First-principles data

- glassy InGaZnO₄, O atom (of a hydroxyl; neighbours Ga at 1.92 Å (which has 5 O), Zn at 1.98 Å (5 O); H at 0.983 Å; 0.98 Å from the defect) at interstitial H (charge -1; as a hydroxyl; nearest metals Ga at 2.4 Å, Ga at 2.4 Å, Zn at 2.6 Å, Zn at 3.1 Å and Zn at 3.1 Å): HSE06 ΔSCF on r2SCAN geometries (remark: a learned potential made the glass; metals trap two of the electrons, and in HSE06 such forms are almost never as stable as charge +1; includes a lasting rearrangement of the glass; without the cell's charged background, about 0.2 eV higher per unit of positive charge) O 1s core-level binding energy shift relative to the O average in the defect-free film 0.28 eV